Computed values

With RPBE//rev-vdW-DF2, we obtain for the reaction SiHCl2* → SiCl2* + H* on W(110) (remark: not checked against measurements) a reaction energy relative to isolated adsorbed species, without coadsorbate interactions of 0.01 eV.
With optB88-vdW//rev-vdW-DF2, we obtain for scission of chemisorbed SiH2I2 into adsorbed SiHI2 and adsorbed H on CsCl-type RuSi(110) with Ru/Si termination (remark: not checked against measurements) a reaction energy relative to isolated adsorbed species, without coadsorbate interactions of -0.54 eV.
With rev-vdW-DF2, we obtain for *Ta(CH3)Cl → *TaCl + *CH3 on the Si-terminated (10-12) facet of TaSi2 (remark: this method puts whole depositions too far uphill) a reaction energy relative to isolated adsorbed species, without coadsorbate interactions of -0.47 eV.
Calculations on the reaction CHC* + O* → C2* + OH* on the Mo(321) surface with optB88-vdW//rev-vdW-DF2 (remark: not checked against measurements) yield a reaction energy relative to isolated adsorbed species, without coadsorbate interactions of 0.54 eV.
With RPBE//r2SCAN+rVV10, we obtain for the ligand transfer Cl* + CH3COOH → CH3COO* + HCl, which hands CH3COO to a top Hf atom (originally bonded to 4 O and 3 Cl) on chlorinated monoclinic HfO2(-111), with 9.2 Cl per nm² (1.31 nm² cell) (remark: not checked against measurements; a far lower form of the product probably exists; includes the strain of a crowded layer; the product has a lower form) an energy change of reaction, separated reactants to products after desorption of 0.57 eV and an energy of the desorbed gaseous product relative to its adsorbed state of 0.02 eV.
With r2SCAN+rVV10//rev-vdW-DF2, we obtain for the reaction cyclo[CCHCHCHCHCH]* + O* → cyclo[CCCHCHCHCH]* + OH* on Ru(10-15) (remark: not checked against measurements) a reaction energy relative to isolated adsorbed species, without coadsorbate interactions of 0.55 eV.
Calculations on the reaction AlH2* → AlH* + H* on Al-terminated Al3Ti(110) with optB88-vdW//rev-vdW-DF2 (remark: this method puts whole depositions too far uphill) yield a reaction energy relative to isolated adsorbed species, without coadsorbate interactions of 0.08 eV.
Calculations on the reaction Ti(N(CH3)2)2* → Ti(CH3NCH2)(N(CH3)2)* + H* on Si/Ti-terminated C54-TiSi2(131) (axes a < b < c) with r2SCAN+rVV10//rev-vdW-DF2 (remark: this method puts whole depositions too far uphill) yield a reaction energy relative to isolated adsorbed species, without coadsorbate interactions of 0.20 eV.
Calculations on the elementary step CH2CHCCH* + * → CH2CHCC* + H* on Al3Ta(110) with Al termination with optB88-vdW//rev-vdW-DF2 (remark: not checked against measurements) yield a reaction energy relative to isolated adsorbed species, without coadsorbate interactions of 0.31 eV.
With rev-vdW-DF2, we obtain for the decomposition of surface-bound CH3C(O)O to surface-bound CH3CO and oxygen adatom on Cu(111) (remark: not checked against measurements) a reaction energy relative to isolated adsorbed species, without coadsorbate interactions of 1.58 eV.
With HSE06-D3(BJ)//r2SCAN+rVV10, we obtain for the etch step (*N)3Si(OH) + H2O(g) → (*N)2Si(OH)2 + *NH (H2O breaking the Si-N back bond, with a neighbouring group of the surface as the proton's relay) on a-Si3N4 with 4.3 NH2/nm² and 4.3 NH/nm² (reacting Si: initial d(Si-O) = 1.65 Å, d(Si-N) = 1.74, 1.75, 1.77 Å, 1.75 Å bond broken, 1.16 nm² supercell) (remark: not checked against measurements; its edge-sharing tetrahedra may be unusually reactive; one patch of a glass that a learned potential made; one site of one small amorphous model; the surface is metastable, as it has a lower form) an E(product) − E(separated reactants) of -0.59 eV.
With rev-vdW-DF2, we obtain for Ta(CH3O)3(NH)* decomposition to Ta(CH3O)2(NH)* and CH3O* over the N-terminated (10-11) facet of epsilon-TaN (remark: this method puts whole depositions too far uphill) a reaction energy relative to isolated adsorbed species, without coadsorbate interactions of -0.89 eV.
With optB88-vdW//rev-vdW-DF2, we obtain for the reaction cyclo[CH(SiCl2)CHCHCHCH]* → (Cp)* + SiCl2* on Ni/Si-terminated NiSi(010) (axes b < a < c) (remark: not checked against measurements) a reaction energy relative to isolated adsorbed species, without coadsorbate interactions of -0.11 eV.
With rev-vdW-DF2, we obtain for the reaction SiClN(C(CH3)(NCH3))(CH3)* → Me-amd* + SiCl* on Ni-terminated δ-Ni2Si(100) (axes b < a < c) (Me-amd: N,N'-dimethylacetamidinate) (remark: not checked against measurements) a reaction energy relative to isolated adsorbed species, without coadsorbate interactions of 0.29 eV.
With ωB97M-V//r2SCAN+rVV10, we obtain for the ligand transfer F* + AlCl(CH3)2 → CH3* + AlFCl(CH3), which hands CH3 to the added Al atom (originally bonded to 5 F; already with 2 CH3 in place of as many F) on α-AlF3(01-12) with one extra AlF3 formula unit (surface area of 1.92 nm² per cell) (remark: not checked against measurements; other bonds change too) an energy change of reaction, separated reactants to products after desorption of 0.13 eV, an energy of the adsorbed product state with respect to the separated reactants of -1.69 eV and an energy of the desorbed gaseous product relative to its adsorbed state of 1.82 eV.
With r2SCAN+rVV10//rev-vdW-DF2, we obtain for the decomposition of surface-bound CH3C(O)O to surface-bound CH2C(O)O and hydrogen adatom on Ir(111) (remark: not checked against measurements) a reaction energy relative to isolated adsorbed species, without coadsorbate interactions of 0.25 eV.
With ωB97M-V//r2SCAN+rVV10, we obtain for the reaction SiMe3(NMe2) → SiMe3* + NMe2* (SiMe3(NMe2) = (dimethylamino)trimethylsilane) on OH-terminated amorphous Ta2O5 (4.7 OH nm⁻²) (A = 1.27 nm² per cell) (remark: not checked against measurements; one patch of a glass that a learned potential made; the slab has a lower form) a ΔE, separated reactants → adsorbed products of -1.39 eV.
Calculations on the reaction RhCl(CO)2* + AlI3* → AlClI3* + Rh(CO)2* on Al/Rh-terminated RhAl(110) with RPBE//rev-vdW-DF2 (remark: this method puts whole depositions too far uphill) yield a reaction energy relative to isolated adsorbed species, without coadsorbate interactions of -0.56 eV.
Calculations on the reaction Rh(cyclo[CCH2CH2CHCHCH2CH2CH])(Cp)* → Rh(Cp)* + cyclo[CCH2CH2CHCHCH2CH2CH]* on Rh(211) with r2SCAN+rVV10//rev-vdW-DF2 (remark: this method puts whole depositions too far uphill; the slab's lower magnetic state isn't used) yield a reaction energy relative to isolated adsorbed species, without coadsorbate interactions of -0.23 eV.
Calculations on the reaction ScCpCl* → ScCl* + (Cp)* on Al/Sc-terminated Al3Sc(111) with optB88-vdW//rev-vdW-DF2 (remark: this method puts whole depositions too far uphill) yield a reaction energy relative to isolated adsorbed species, without coadsorbate interactions of 0.99 eV.
Calculations on the reaction Si-H* + MoO2Cl2 → Si-Cl* + MoHO2Cl at a full inhibitor layer of butylphosphonic acid (bound by BuPO3H2 + H* → PC4H10O3* + H2; 5.1 per nm²) on Si(100)-(2×1):H with one H per dimer atom (A = 1.18 nm² per cell) with r2SCAN+rVV10 (remark: not checked against measurements) yield a ΔEr for non-interacting reactants going to non-interacting products of 1.34 eV.
With r2SCAN+rVV10//rev-vdW-DF2, we obtain for CH3NH* decomposition to CH3* + NH* on an Si-terminated MnP-type RhSi(011) slab with axes labelled so that b < a < c (remark: not checked against measurements) a reaction energy relative to isolated adsorbed species, without coadsorbate interactions of 0.47 eV.
Calculations on the reaction Ir(cod)* → Ir* + cod* on Si-terminated IrSi(011) (axes b < a < c) (cod: 1,5-cyclooctadiene) with r2SCAN+rVV10//rev-vdW-DF2 (remark: this method puts whole depositions too far uphill) yield a reaction energy relative to isolated adsorbed species, without coadsorbate interactions of 1.38 eV.
Calculations on the reaction Ga(CH3)3(g) → Ga(CH3)2* + CH3* (dissociative adsorption; the two halves go to the two atoms of one dimer) at whichever two nearby dimer atoms give the lowest path (bare Ge and bare Ge) on clean Ge(001)-(2×1) (A = 2.56 nm² per surface cell) with r2SCAN+rVV10 (remark: not checked against measurements) yield an energy of the product relative to the separated reactants of -2.11 eV.
Calculations on the dissociation of adsorbed BN into adsorbed B and N on Al/Ni-terminated NiAl(110) with rev-vdW-DF2 (remark: not checked against measurements) yield a reaction energy relative to isolated adsorbed species, without coadsorbate interactions of 0.70 eV.
With r2SCAN on r2SCAN+rVV10 geometries, we obtain for the reaction Si-N + NH3 → Si-NH2 + H-N of one molecule with one Si-N bond in non-crystalline SiOCN with 11 atom % H (represented by Si40O40N18C10H14) (at a representative 1.73 Å Si–N bond, attacked Si coordinated by 2 O, 1 N and 1 C, leaving N by 3 Si at 116° and 118° to the bond) (remark: the same calculation in r2SCAN+rVV10 missed its lab check on reaction energies; the glass is a bond-switching model; the attacked bond doesn't fully break) a ΔrE relative to the infinitely separated molecule and glass, negative if exoergic of 1.94 eV.
With r2SCAN on r2SCAN+rVV10 geometries, we obtain for the reaction B-N + NH3 → B-NH2 + H-N of one molecule with one B-N bond in non-crystalline SiBCN with 8 atom % H (represented by Si28B24N54C8H10) (attack on the B of one BN3 unit, at a 1.51 Å bond selected for a low-lying product, leaving N shared by 1 B and 2 Si at 96° and 105° to that bond) (remark: the same calculation in r2SCAN+rVV10 missed its lab check on reaction energies; the glass is a bond-switching model; this glass's gap and easiest reactions may be those of defects) a ΔrE relative to the infinitely separated molecule and glass, negative if exoergic of -1.96 eV.
With RPBE//rev-vdW-DF2, we obtain for MoO2(NH)Br2* dissociation to MoO2(NH)Br* and Br* on the Mo/N termination of β-Mo2N(001) (remark: this method puts whole depositions too far uphill; the program warned about an electronic state) a reaction energy relative to isolated adsorbed species, without coadsorbate interactions of -1.03 eV.
Calculations on the reaction MoCl5 → MoCl5* (between the inhibitors) at a full inhibitor layer of methanethiol (bound by MeSH → CH3S* + ½ H2; 6.2 per nm²) on clean TiN(100) (A = 1.78 nm² per cell) with r2SCAN+rVV10 (remark: not checked against measurements) yield a ΔE, separated reactants → adsorbed products of -2.63 eV.
Calculations on the reaction O-H* + Mo(MeCp)(CO)2(NO) → O-Mo(CO)2(NO)* + MeCpH (Mo(MeCp)(CO)2(NO) = dicarbonyl(methylcyclopentadienyl)(nitrosyl)molybdenum) on hydroxylated m-ZrO2(-111) slab carrying 4.5 bridging OH per nm² (A = 1.33 nm² per cell) with ωB97M-V//r2SCAN+rVV10 (remark: not checked against measurements) yield a ΔE, separated reactants → adsorbed products of 0.11 eV, a ΔEr for non-interacting reactants going to non-interacting products of 0.59 eV and an energy cost of desorbing the volatile by-product of 0.48 eV.
With rev-vdW-DF2, we obtain for the elementary step SiH3Cl* + * → SiH3* + Cl* on Mo3Si(110) with Si termination (remark: not checked against measurements) a reaction energy relative to isolated adsorbed species, without coadsorbate interactions of 0.08 eV.
With r2SCAN+rVV10//rev-vdW-DF2, we obtain for the reaction H2O* + I* → HI* + OH* on Si-terminated PtSi(011) (axes b < a < c) (remark: not checked against measurements) a reaction energy relative to isolated adsorbed species, without coadsorbate interactions of 0.49 eV.